Computed values

* La2Rh3CuGa4 (P-4m2), In substituting for Ga (site 2 of 3), 1 in 16: r2SCAN+SOC substitution energy 0.49 eV
* Cu4Zn3 (R-3), Ga substituting for Zn, 1 in 12: WC (remark: doubtful: it includes the strain energy of another functional's geometry) substitution energy -0.07 eV
* Pb₇S₂Te₅ (P-1), Ga incorporated on the Pb sublattice (next to 3 S and 3 Te), 1/14 substitution: HSE06 (remark: doubtful: the cells may differ in a second way, such as a distortion that only some of them made, so their differences needn't come from the stated change) substitution energy 0.99 eV
* rhombohedral molybdenum(IV) sulfide, Y incorporated on the Mo sublattice, 1/12 substitution: vdW-DF-cx (remark: doubtful: it includes the strain energy of another functional's geometry) substitution energy 0.81 eV
* Ge₃Si (Pmm2), In incorporated on the Ge sublattice (next to 4 Ge), 1/24 substitution: MS0 (remark: doubtful: it includes the strain energy of another functional's geometry) substitution energy 0.95 eV
* Ba₄PdP₂ (I-42d), Cu incorporated on the Pd sublattice, 1/4 substitution: PBEsol (remark: doubtful) substitution energy 1.17 eV
* Ti₃B₄ (C2/m), Cd incorporated on the Ti sublattice (7-fold site), 1/15 substitution: r2SCAN substitution energy 3.91 eV
* In₅Al₂As₄Sb₃ (Cm), Zn incorporated on the Al sublattice (next to 3 As and 1 Sb), 1/6 substitution: LDA (remark: doubtful: it includes the strain energy of another functional's geometry) substitution energy 0.60 eV